Calculated properties

## reconstructed amorphous SiO2 with OH, recoil ejection of Si(OH) from the surface, Si(OH) launched as a whole along the outward normal, its Si having 3 bonds to surface O and lying 1.69 Å below the outermost atom, 1.45 nm² surface cell, T = 0 K
r2SCAN molecular dynamics results
remark: not checked against measurements; a learned potential made the glass
outward kinetic energy left to the Si(OH) once it has escaped (estimated after a recoil of 25.65 eV): 2.34 eV
outward kinetic energy left to the Si(OH) once it has escaped (estimated after a recoil of 27.75 eV): 5.90 eV